Computed values

crystal; system; theory; remark; result
gaseous Y(iPr)Cl2; name: dichloro(isopropyl)yttrium; ωB97M-V without VV10//ωB97X-D3(BJ); not checked against measurements; mean static electronic polarizability volume α′ 15.6 Å^3
La-doped antipolar orthorhombic Pbca ZrO2 with 6.25% La on the cation sites and 1.56% charge-compensating O vacancies on the O sites; on a (111) polar-phase template at -3% epitaxial strain, in its own energetically favored orientation, one Zr30La2O63 quasirandom configuration; r2SCAN+rVV10; -; "mean Bader charge on La atoms 2.12 e; mean Bader charge on Zr atoms 2.68 e; mean Bader charge on O atoms -1.34 e"